First-principles data

Calculations on In2Ga3AlAs6 [P1] with the study of doping limits (r2SCAN+rVV10, against HSE06's band edges) yield an n-type Fermi-level pinning position below the conduction band edge of -0.46 eV and a p-type Fermi level limit above Ev of -0.57 eV.
Calculations on Na2Sr10Zn12O22(O2) [No. 1] with r²SCAN yield a volume per atom of 14 Å³/atom.
Calculations on Bi2CuO4 [No. 2] with r2SCAN+U+rVV10 yield a magnetization M of 0.0 μ_B/atom.
With r²SCAN, we obtain for ErOs [No. 221] a modulus of elasticity in shear of 59 GPa and an elastic modulus (E) of 156 GPa.
With r2SCANh, we obtain for Mg11RuW12O48 [No. 3] a volume per atom of 11 Å³/atom.
With r2SCAN+rVV10, we obtain for Tl3In2AlSe6 [No. 140] a mass density of 6.82 g/cm³, a formation energy ΔEcp relative to the most competing phases of 5 meV atom⁻¹ and a cohesive energy of 3.42 eV atom⁻¹.
With HSE06, we obtain for Cs8K4SiTe3F10 [No. 139] a magnetization M of 0.0 μ_B/atom.
With PBEsol, we obtain for the (10-12) face of Ta4CN3 [No. 194] a surface formation energy of 3.0 J m⁻².